DFT results

Q: What does PBE give for the CuPtSn2 (010) surface (Pnnm) (14.3 Å thick film)?
A: The work function is 4.33 eV.

Q: What does PBEsol give for the (010) surface of GdYGe2 (Amm2) (4.3 Å film)?
A: The largest spin moment on one atom is 7.049 μB.

Q: What does LDA give for ordered Mg0.5Zn0.5O (Cm)?
A: The computed widest gap near the Fermi level is 1.552 eV and the computed gap between filled and empty levels is 1.552 eV.
When Mg0.5Zn0.5O (alloy) is measured, the band gap is 4.5 eV (film).

Task: estimate the PBE+rVV10L result for Na3W5 (R32) (remark: doubtful: it includes the strain energy of another functional's geometry).
Answer: energy of formation 1.43 eV per atom

Q: What does PBEsol give for a neutral O interstitial in Ga2AlN2P (P3m1) (36-atom cell, from the pure elements)?
A: The defect formation energy is -1.49 eV.

Q: What does PBE give for antifluorite Li2Te (Fm-3m)?
A: The computed smallest direct gap is 3.268 eV.

Q: What does RPBE give for the neutral Li interstitial (Li_i) in ordered In0.5GaAl0.5O3 (Cm) (vs. pure elements, 30 atoms/cell) (remark: doubtful: it includes the strain energy of another functional's geometry)?
A: The defect formation energy is 0.38 eV.

Task: estimate the r2SCAN result for ReMo2O9 (P-3m1).
Answer: volume 13.5 Å³ per atom